Computed values

With DFT-r2SCAN, we obtain for a (010) slab of La4N2O3 [#12] (slab thickness = 7.3 Å) a surface energy of 1.03 J m-2.

Calculations on a (100) slab of IrPt [#129] (slab thickness = 8.2 Å) with vdW-DF3-opt2 (remark: doubtful: it includes the strain energy of another functional's geometry) yield a surface energy of 2.84 J m-2.

Calculations on a (110) slab of Pd5Ag3 [#69] (slab thickness = 6.8 Å) with PET-MAD-S 1.6 (machine-learned potential) yield a surface energy of 1.27 J m-2.

Calculations on a (110) slab of Pd8Si2P [#12] (slab thickness = 7.7 Å) with DFT-PBEsol yield a surface energy of 1.73 J m-2.

Calculations on the (10-11) surface of LiSnAs [R-3m] (10.8 Å film) with DFT (LDA) (remark: doubtful: it includes the strain energy of another functional's geometry) yield a surface energy of 0.52 J m-2.

With PET-OMat-S (machine-learned potential), we obtain for a (110) slab of ordered Ba0.5Sr1.5Cu [#12] (slab thickness = 8.3 Å) a surface energy of 0.41 J m-2.

Calculations on a (11-20) slab of SrPtGa [#187] (slab thickness = 8.6 Å) with DFT-r2SCAN yield a surface energy of 0.90 J m-2.

With DFT-HSE06, we obtain for a (10-10) slab of Sc2GeN [#194] (slab thickness = 13.9 Å) (remark: doubtful: it includes the strain energy of another functional's geometry) a surface energy of 1.90 J m-2.

With PET-MAD-S 1.6 (machine-learned potential), we obtain for a (110) slab of Ag3Cu7 [#123] (slab thickness = 6.0 Å) a surface energy of 1.39 J m-2.

With DFT (LDA), we obtain for a (100) slab of VO2 [#87] (slab thickness = 15.0 Å) (remark: doubtful: it includes the strain energy of another functional's geometry) a surface energy of 0.74 J m-2.

Calculations on a (001) slab of Mg6Pd5Sn [#71] (slab thickness = 13.3 Å) with DFT-HSE06 (remark: doubtful: it includes the strain energy of another functional's geometry) yield a surface energy of 1.14 J m-2.

Calculations on a (010) slab of Ni2SnSb [#57] (slab thickness = 10.2 Å) with PET-OMat-S (machine-learned potential) yield a surface energy of 0.98 J m-2.

With GAM, we obtain for a (101) slab of Ta3WRu2 [#123] (slab thickness = 6.0 Å) (remark: doubtful: it includes the strain energy of another functional's geometry) a surface energy of 3.87 J m-2.

With DFT (LDA), we obtain for the (100) surface of MgZrN2 [Pnma] (9.6 Å film) (remark: doubtful: it includes the strain energy of another functional's geometry) a surface energy of 1.65 J m-2.

Calculations on a (100) slab of VW3N4 [#44] (slab thickness = 4.2 Å) with SevenNet-l3i5 (machine-learned potential) yield a surface energy of 1.92 J m-2.

Calculations on a (100) slab of ScTi2PtN [#140] (slab thickness = 11.4 Å) with DFT-PBEsol yield a surface energy of 2.18 J m-2.

Calculations on a (100) slab of GeO2 [#62] (slab thickness = 9.7 Å) with DFT-PBEsol yield a surface energy of 1.15 J m-2.

Calculations on a (11-20) slab of GaAl2As3 [#156] (slab thickness = 8.0 Å) with DFT-PBEsol yield a surface energy of 0.76 J m-2.

Calculations on a (110) slab of SrCaAg [#12] (slab thickness = 12.1 Å) with PET-OMat-S (machine-learned potential) yield a surface energy of 0.48 J m-2.

With PET-OMAD-S (machine-learned potential), we obtain for a (110) slab of HfPdAgAl [#216] (slab thickness = 6.8 Å) a surface energy of 1.46 J m-2.

With DFT-r2SCAN, we obtain for a (110) slab of Hf2ZrCoCu2Al3 [#38] (slab thickness = 3.7 Å) a surface energy of 2.25 J m-2.

Calculations on a (001) slab of WPt8 [#139] (slab thickness = 5.8 Å) with DFT-PBEsol yield a surface energy of 2.53 J m-2.

With DFT-r2SCAN, we obtain for a (001) slab of SrAg2AlSe4 [#23] (slab thickness = 3.9 Å) a surface energy of 0.44 J m-2.

With DFT-r2SCAN, we obtain for a (100) slab of Mn3Al2B2 [#65] (slab thickness = 5.7 Å) a surface energy of 2.31 J m-2.

With DFT-HSE06, we obtain for a (010) slab of CuCdGaS3 [#8] (slab thickness = 7.7 Å) a surface energy of 0.37 J m-2.

With r2SCAN+rVV10, we obtain for a (010) slab of Cr5Fe3 [#65] (slab thickness = 9.9 Å) (remark: doubtful: the reference from which the result counts may be unsound) a surface energy of 2.47 J m-2.

With AM05, we obtain for a (101) slab of Y5NiAu4 [#123] (slab thickness = 13.8 Å) (remark: doubtful: it includes the strain energy of another functional's geometry) a surface energy of 1.43 J m-2.

With DFT-PBEsol, we obtain for a (100) slab of La3Si2C2 [#139] (slab thickness = 5.7 Å) a surface energy of 1.39 J m-2.

With HISS, we obtain for the (110) surface of CsHgBrI2 [P21/m] (10.2 Å film) (remark: doubtful: it includes the strain energy of another functional's geometry) a surface energy of 0.04 J m-2.

With DFT-PBEsol, we obtain for a (110) slab of Au2CuSn3 [#63] (slab thickness = 8.3 Å) a surface energy of 0.83 J m-2.

Calculations on a (010) slab of Nb3Pd [#65] (slab thickness = 8.7 Å) with r2SCAN+SOC yield a surface energy of 2.25 J m-2.

With r2SCAN+SOC, we obtain for a (100) slab of CaAu2Al [#62] (slab thickness = 7.5 Å) (remark: doubtful: it includes the strain energy of another functional's geometry) a surface energy of 1.23 J m-2.